Calculated properties

formula & symmetry & system & method & remark & isotropic ²⁷Al hyperfine coupling a [MHz] & axial ²⁷Al hyperfine coupling b (A∥ = a + 2b) [MHz] \\
\hline
α-Al2O3 & R-3c & rhodium substituting for aluminum, charge -2, spin 1, about C3 symmetry, nucleus: Al with 6 O at 1.91 to 1.93 Å, 2.66 Å from the atom with the most spin & PBEsol on HSE06 geometries & the isotropic part lacks core polarization & -3.12 & 0.73 \\
wurtzite AlN & P63mc & Mn on Al's site, charge 0, spin 2, about C3v symmetry, nucleus: Al with 4 N at 1.88 to 1.91 Å, 3.09 Å from the atom with the most spin, mean of 3 alike & DD-PBE0 on HSE06 geometries & the isotropic part lacks core polarization & 5.46 & 0.78 \\